Simulation summary

According to r²SCAN, the LiDySn(101̄1) surface in P6₃mc, #186 (top layer Li, then 2 Sn and LiDy₄ and, on the other side, top layer Sn, then Sn and Li₂Dy₃) has a γ_avg of 1.12 J/m^2 and an azimuthally averaged mean surface stress (tensile > 0) of 0.4 N/m.

At the r²SCAN with HSE06 band edges level, a vanadium-on-Be substitution in zincblende beryllium selenide in F4̄3m, #216 (in the growth environment that most promotes this defect) shows a charge-state +2 formation energy (EF at the VB maximum) of 0.60 eV, a charge-state +1 formation energy (EF at the VB maximum) of 0.18 eV, a charge-state 0 formation energy (EF at the VB maximum) of 1.87 eV, a charge-state -1 formation energy (EF at the VB maximum) of 5.29 eV and a charge-state -2 formation energy (EF at the VB maximum) of 9.62 eV.

At the r²SCAN with HSE06 band edges level, a P-on-Si substitution (PSi) in hexagonal chromium disilicide (in the growth environment that most promotes this defect) (remark: further charges may be stable) shows a formation energy for EF in the middle of the band gap of 1.10 eV.

According to r²SCAN+rVV10, a self-trapped hole in BaS2 in C2/c has a self-trapping energy of 0.21 eV, a level position above the VBM of 0.60 eV and a lattice deformation energy of 0.39 eV.

At the r²SCAN with HSE06 band edges level, O on S's site in FeAsS in P21/c (in the growth that favours it most) shows a formation energy for EF in the middle of the band gap of 2.05 eV.

According to RPA+ on HSE06's orbitals, Hfᵢ diffusion in diamond-cubic carbon (net charge 0) (remark: In earlier runs, with the minimum in another orientation, r2SCAN's value in the smaller cell differed from the larger cell's by 0.27 eV) has a barrier to long-range migration in 3D of 3.33 eV.

According to r²SCAN+rVV10 with HSE06 band edges, an O-on-Se substitution (OSe) in Y₂Se₃ (yttrium(III) selenide) in Fddd, #70 (16e site, x = 0.37, y = 0.12, z = 0.12, in the growth limit that most favours the defect) has a charge-state 0 formation energy (EF at the VB maximum) of 1.25 eV.

According to r²SCAN with HSE06 band edges, S vacancy in LiAg2PS4 in I-42m (in the growth that favours it most) has a formation energy for EF in the middle of the band gap of 1.39 eV.

According to r²SCAN+rVV10, the (110) surface of AgInSeS in Cc (ending in Se over In, from the bulk band edges) has a VBM depth below vacuum of 5.7 eV.

According to r²SCAN with HSE06 band edges, a Cl-on-O substitution (ClO) in KTP-type rubidium titanyl phosphate (crystallographic site 4a located at 0.22, 0.55, 0.68) has an ε(+/0) − Ev of 3.87 eV and an Ec − ε(+/0) of 0.92 eV.

According to r²SCAN+rVV10 with HSE06 band edges, a vacant Th site (VTh) in ThNI (thorium nitride iodide) in P4/nmm, #129 has an ε(2+/+) − Ev of 1.32 eV, an Ec − ε(2+/+) of 2.39 eV, an ε(+/4−) − Ev of 1.66 eV and an Ec − ε(+/4−) of 2.06 eV.

At the r²SCAN level, LuNiO₃ (lutetium nickelate) in Imma, #74 shows a magnetization of 0.23 T and a spin polarization at the Fermi level of 100 %.